Calculated properties

According to optB88-vdW//rev-vdW-DF2, SiH$_3$Cl* → SiH$_3$* + Cl* on Co/Si-terminated CoSi(100) with 3.2 Me-amd per nm² (1.56 nm² cell, Me-amd: N,N'-dimethylacetamidinate) (remark: the same calculation in rev-vdW-DF2 missed its lab check on clean surfaces' barriers; the layer has a lower arrangement that the search missed) has a transition-state energy relative to the gas-phase reactant of 0.04 eV.

According to r2SCAN with HSE06 band edges, Bi on W's site in WO3 (space group P21/c) (remark: spin-orbit coupling matters here, and is left out; the host's gap is unsure; this method missed its lab check) has a charge-state transition level (−/3−) referenced to the VBM of 2.28 eV and a charge-state transition level (−/3−) under the CBM of 0.82 eV.

At the r2SCAN+rVV10 level, a single tungsten adatom on Cu(111) whose surface layer is a quarter Ge (remark: this method missed its lab check on metal adatoms; the adatom is metastable, as it's lower once it enters or rearranges the surface; functionals disagree on its spin; the added element's arrangement is assumed) shows an adatom binding energy relative to the free atom (negative = bound) of -2.903 eV.

According to optB88-vdW on rev-vdW-DF2 geometries, an ordered monolayer of the carboxylic acid C7H5F9O2 (R-COOH → RCOO* + ½ H2, R = 1H,1H,2H,2H-perfluorohexyl) on bare RuAl(110) (2.28 molecules per nm², 2 per cell) (remark: this kind of calculation missed its lab check; r2SCAN+rVV10's magnetism here may be an artefact; such changes were mostly too negative; noisy by about 0.05 eV) has a work-function modification Δϕ due to the coating of -0.07 eV.

According to DFT-PBEsol, tetragonal (P42/nmc) Hf0.5Zr0.5O2 with Tb on 6.25% of the cation sites and compensating vacancies on 1.56% of the O sites (stress-free, one quasi-random Hf15Zr15Tb2O63 cell) (remark: not checked against measurements) has an average ion-clamped dielectric constant ε$_∞$ of 5.33.

At the r2SCAN+rVV10 level, the reaction Ti-O + NH3 → Ti-NH2 + H-O of one molecule with one Ti-O bond in a-TiSi$_2$O$_6$ (at one 1.82 Å bond picked for a low transition state, with the attacked Ti bonded to 4 O, and the leaving O to 2 Ti at an angle of 131° to the bond, with the molecule beside it, before it reacts) (remark: a learned potential made the glass) shows a partial charge of the attacked titanium from Bader analysis of 2.32 e, a leaving O Bader charge of -1.11 e, a Bader charge of the nitrogen from the molecule of -1.28 e and a net Bader charge on the transferring H of 0.47 e.

At the rev-vdW-DF2//r2SCAN+rVV10 level, the reaction N-SiH(NMe2)2* + NH3 + NH3 → N-SiH(NH2)(NMe2)* + HNMe2 + NH3 (co-reactant's ligand exchange; following N-H* + SiH(NMe2)3 → N-SiH(NMe2)2* + HNMe2; the grafted Si is bonded to one NH of the surface) on NH$_2$/NH-terminated β-Si$_3$N$_4$(0001) (6.0 and 6.0 nm⁻², respectively) (1.50 nm² cell) (remark: not checked against measurements) shows an E$_{coads}$ of both molecules prior to reaction, negative for binding of -0.65 eV, a final-state energy with the by-product desorbed, referenced to the isolated reactants of 0.29 eV, an overall reaction energy at the most favourable site found (isolated reactants → isolated products) of 0.09 eV, a reaction energy from isolated reactants to adsorbed products (before desorption) of -0.40 eV and a joint desorption energy of the two gaseous products of 0.69 eV.

At the HSE06 on r2SCAN geometries level, an In atom (bonded to 5 O and 1 H; to 5 O without the defect; 1.88 Å from the defect) at an O vacancy holding one H (charge -1; as H on metal; the missing O was bonded to 1 In and 2 Zn; nearest metals Zn at 1.6 Å, Zn at 1.8 Å, In at 1.8 Å, In at 2.8 Å and Zn at 2.8 Å) in amorphous mixed oxide of indium, gallium and zinc in the atomic proportions 1:1:4 (remark: such values missed their lab check, which had only other elements; a learned potential made the glass; metals trap two of the electrons, and in HSE06 such forms are almost never as stable as charge +1) shows a ¹¹⁵In quadrupolar coupling constant C_Q of 258 MHz.

At the DFT-r2SCAN level, a lanthanum–boron defect pair (La$_{Hf}$–B$_{Si}$) in hafnon (hafnium silicate) (charge 0, Cs symmetry, local vibrational mode: the highest of 3) (remark: its lab check passed, but had no case like this) shows a change in harmonic wavenumber when the defect's boron-11 atom is replaced by boron-10 of 38.6 1/cm.

According to DD-r2SCAN, an aluminum–aluminum defect pair (Al$_{Si}$–Al$_{Si}$) in 4H-silicon carbide (space group P6$_3$mc) (on the quasi-cubic site of Si and the quasi-cubic site of Si, net spin 2 μB at charge 0 and 1 μB at charge -1, in a metastable form at charge -1) (remark: the spin is unsure; such barriers missed their lab check, and real ones can be far lower) has a Marcus barrier for hole capture in charge state -1 of 0.02 eV.

At the r2SCAN+rVV10 level, the added W atom (originally bonded to 4 W) carrying 1 CO on W(110) with a single adatom (1.77 nm² cell) (remark: a state may be metastable) shows a q$_{Bader}$(W) of 0.35 e, a total net charge on the ligands (Bader) of -1.23 e, an outward movement of the W atom of 0.03 Å, a smallest bond length linking the tungsten atom to the surface of 2.44 Å and a number of unbroken bonds between the W atom and the surface of 4.

At the r2SCAN ΔSCF on r2SCAN+rVV10 geometries level, a C atom (in C2H5Zn; bonded to 3 H and C) of the adsorbed product of the step S-H* + ZnEt2 → S-ZnEt* + C2H6 on zinc-blende ZnS(110) at 1 ML H$_2$S (one per top Zn), a third of it split into SH and H (coverage 0.82 per nm²) (remark: its lab check passed, but had no case like this; the surface is metastable, as it has a lower form; the product may have lower forms) shows a C 1s core ionization energy (relative to the vacuum level of the surface with no adsorbate, calibrated using one experimental peak) of 288.78 eV.

At the LAK on r2SCAN geometries level, an O atom (bonded to 3 In and 1 Zn; 2.62 Å from the defect) at interstitial H (charge -1; as H on metal; nearest metals Zn at 1.9 Å, In at 1.9 Å, In at 2.1 Å, In at 3.1 Å and In at 3.2 Å) in amorphous mixed oxide of indium, gallium and zinc in the atomic proportions 3:1:1 (remark: such values missed their lab check; a learned potential made the glass; usually not the lowest form at this charge; includes a lasting rearrangement of the glass) shows a C_Q(¹⁷O) of 3.02 MHz.

At the ωB97M-V/SMD//B3LYP-D4 level, the first intermediate in the aqueous cleavage of the Si-O bond of Si-OH at a corner of the cube Si8O12, whose other corners bear H (a cluster model of SiO2) by water (3 further explicit waters, in pure water, associative path; at this point: adduct) shows a Si-O Wiberg bond order (bond to the leaving group) of 0.71, an IAO charge on the central Si atom of 1.89 e and a charge of the departing O atom in the intrinsic atomic orbital basis of -0.87 e.

At the ωB97M-V//r2SCAN+rVV10 level, the ligand transfer F* + SnCl2 → Cl* + SnFCl, which hands Cl to a top Si atom (originally bonded to 3 O and 1 F) on SiO$_2$(101) (α-cristobalite) with 4.9 F nm⁻² (1.63 nm² cell) (remark: r2SCAN+rVV10 missed its lab check on barriers; a lower path may exist) shows an activation energy from the adsorbed state of 1.25 eV, a ΔE$_{TS}$ (relative to the separated reactants) of 0.68 eV, a transition-state energy relative to the adsorbed products of 0.48 eV and a max_(i<j) (E$_j$ − E$_i$) along the reaction path, including desorption of 1.31 eV.

According to DFT-HSE06, Au on Sn's site in rutile SnO2 (space group P42/mnm) (in its lowest form at each charge) (remark: the spin is unsure; the supercell may bias an open shell's anisotropy; not checked against measurements) has a lowest principal value of the defect elastic dipole, q = -1, Fermi energy at the valence-band maximum (expansion positive) of 5.2 eV, a middle of the three eigenvalues of the elastic dipole P, charge state q = -1, Fermi level pinned at the VBM, P > 0 for expansion of 7.8 eV and a largest eigenvalue of the defect force-dipole tensor at charge -1, with the Fermi level at the valence band edge (positive when the defect expands the lattice) of 8.7 eV.